DFT results

1. AlCoLa3S7 (P6_3), spin-polarized, FM: r2SCAN largest local spin magnetic moment μ_spin 2.452 μ_B